PBEsol on r²SCAN geometries run on titanium trialuminide in I4/mmm, #139, Ni at the Ti position (remark: not checked against measurements) finished: solution energy (against bulk Ni and bulk Ti) = 1.26 eV
PBEsol run on 5-atom Pt cluster on the Ru(0001) surface, lowest form found, unreacted with the surface (remark: the same calculation in r2SCAN+rVV10 missed its lab check; a larger cell may hold a lower, longer shape; the program warned about an electronic state) finished: binding energy per atom against free atoms (positive if bound) = 6.24 eV
rev-vdW-DF2//r²SCAN+rVV10 run on bare Ge(001)-2×1 surface, reaction SiH3CH3(g) → SiH2CH3* + H* (dissociative adsorption; SiH2CH3 goes to the Ga atom and H to the Ge atom) at the two atoms of one dimer (bare Ge and bare Ga), 2.56 nm² cell (remark: r2SCAN+rVV10 missed its lab check on barriers; one fragment hasn't reached its own site; other bonds change too) finished: reverse barrier = 0.32 eV
rev-vdW-DF2 run on TaCl5 on the bare rhodium (111) surface, coverage 1.01 per nm², intact finished: shortest bond from adsorbate Ta to surface Rh = 2.48 Å